a-SiO₂ with a surface OH coverage of 4.1 per nm², Ge2H6 adsorbed, 1.45 nm² cell; transition-state theory on HSE06-D3(BJ)//r2SCAN+rVV10 (remark: not checked against measurements; one patch of a glass that a learned potential made; the slab has a lower form); Arrhenius desorption activation energy of the intact molecule at 250 °C: 0.59 eV; base-10 logarithm of the rate constant for desorption of the intact molecule in s⁻¹ at 150 °C: 8.6; base-10 logarithm of the rate constant for desorption of the intact molecule in s⁻¹ at 250 °C: 10.0; base-10 logarithm of the rate constant for desorption of the intact molecule in s⁻¹ at 350 °C: 10.9; base-10 logarithm of the rate constant for desorption of the intact molecule in s⁻¹ at 450 °C: 11.5
clean Ru(0001) surface, MoOF4 adsorbed, 1.01 nm² cell; transition-state theory on rev-vdW-DF2//r2SCAN+rVV10 (remark: this method missed its lab check on desorption; the adsorbed molecule has a nearly broken bond); Arrhenius desorption activation energy of the intact molecule at 250 °C: 1.74 eV; base-10 logarithm of the rate constant for desorption of the intact molecule in s⁻¹ at 150 °C: -3.2; base-10 logarithm of the rate constant for desorption of the intact molecule in s⁻¹ at 250 °C: 0.8; base-10 logarithm of the rate constant for desorption of the intact molecule in s⁻¹ at 350 °C: 3.5; base-10 logarithm of the rate constant for desorption of the intact molecule in s⁻¹ at 450 °C: 5.4
Al₂O₃ (amorphous, 7.2 surface F per nm²), aniline adsorbed, 1.11 nm² cell; transition-state theory on rev-vdW-DF2//r2SCAN+rVV10 (remark: not checked against measurements; includes a rearrangement of the surface; one patch of a glass that a learned potential made; the slab has a lower form); Arrhenius desorption activation energy of the intact molecule at 250 °C: 1.73 eV; base-10 logarithm of the rate constant for desorption of the intact molecule in s⁻¹ at 150 °C: -2.4; base-10 logarithm of the rate constant for desorption of the intact molecule in s⁻¹ at 250 °C: 1.5; base-10 logarithm of the rate constant for desorption of the intact molecule in s⁻¹ at 350 °C: 4.2; base-10 logarithm of the rate constant for desorption of the intact molecule in s⁻¹ at 450 °C: 6.1
clean Cu(111) surface, H2O adsorbed on a full inhibitor layer of 2,2,6,6-tetramethyl-3,5-heptanedione (enol) (bound by Hthd → C11H19O2* + ½ H2; 1.3 per nm²), 1.48 nm² cell; transition-state theory on r2SCAN+rVV10 (remark: this method missed its lab check on layers' densities and losses; includes a rearrangement of the surface); Arrhenius desorption activation energy of the intact molecule at 250 °C: 0.61 eV; log10 A (s⁻¹), molecular desorption, 250 °C: 16.3; base-10 logarithm of the rate constant for desorption of the intact molecule in s⁻¹ at 150 °C: 9.1; base-10 logarithm of the rate constant for desorption of the intact molecule in s⁻¹ at 250 °C: 10.5; base-10 logarithm of the rate constant for desorption of the intact molecule in s⁻¹ at 350 °C: 11.4; base-10 logarithm of the rate constant for desorption of the intact molecule in s⁻¹ at 450 °C: 12.0
a-HfO₂ with a surface OH coverage of 6.7 per nm², dichlorobis(cyclopentadienyl)hafnium adsorbed on a full inhibitor layer of acetylacetone (enol) (bound by Hacac + OH* → C5H7O2* + H2O; 3.3 per nm²), 1.19 nm² cell; transition-state theory on ωB97M-V//r2SCAN+rVV10 (remark: not checked against measurements; one patch of a glass that a learned potential made; with estimated vibrations); Arrhenius desorption activation energy of the intact molecule at 250 °C: 0.70 eV; base-10 logarithm of the rate constant for desorption of the intact molecule in s⁻¹ at 150 °C: 9.2; base-10 logarithm of the rate constant for desorption of the intact molecule in s⁻¹ at 250 °C: 10.9; base-10 logarithm of the rate constant for desorption of the intact molecule in s⁻¹ at 350 °C: 11.9
β-phase Si₃N₄(0001) covered by 6.0 OH and 6.0 NH per nm², MoCl5 adsorbed on a full inhibitor layer of (dimethylamino)trimethylsilane (bound by SiMe3(NMe2) + H* → SiC3H9* + C2H7N; 2.0 per nm²), less one molecule per cell,, 1.50 nm² cell; transition-state theory on r2SCAN+rVV10 (remark: not checked against measurements; the slab has a lower form; with estimated vibrations); Arrhenius desorption activation energy of the intact molecule at 400 °C: 1.37 eV; log10 A (s⁻¹), molecular desorption, 400 °C: 17.6; base-10 logarithm of the rate constant for desorption of the intact molecule in s⁻¹ at 250 °C: 4.4; base-10 logarithm of the rate constant for desorption of the intact molecule in s⁻¹ at 400 °C: 7.4; base-10 logarithm of the rate constant for desorption of the intact molecule in s⁻¹ at 550 °C: 9.2
bare TiN(100) surface, tricarbonyl(2,3-dimethylbutadiene)ruthenium adsorbed, 1.16 nm² cell; transition-state theory on optB88-vdW//r2SCAN+rVV10 (remark: not checked against measurements); Arrhenius desorption activation energy of the intact molecule at 250 °C: 1.48 eV; base-10 logarithm of the rate constant for desorption of the intact molecule in s⁻¹ at 150 °C: 2.8; base-10 logarithm of the rate constant for desorption of the intact molecule in s⁻¹ at 250 °C: 6.2; base-10 logarithm of the rate constant for desorption of the intact molecule in s⁻¹ at 350 °C: 8.5; base-10 logarithm of the rate constant for desorption of the intact molecule in s⁻¹ at 450 °C: 10.1
bare W(110), MoCl5 adsorbed on a full inhibitor layer of butanoic acid (bound by nPrCOOH → C4H7O* + O* + ½ H2; 4.0 per nm²), less one molecule per cell,, 1.48 nm² cell; transition-state theory on optB88-vdW//r2SCAN+rVV10 (remark: not checked against measurements; with estimated vibrations); Arrhenius desorption activation energy of the intact molecule at 400 °C: 2.76 eV; base-10 logarithm of the rate constant for desorption of the intact molecule in s⁻¹ at 250 °C: -7.9; base-10 logarithm of the rate constant for desorption of the intact molecule in s⁻¹ at 400 °C: -2.0; base-10 logarithm of the rate constant for desorption of the intact molecule in s⁻¹ at 550 °C: 1.8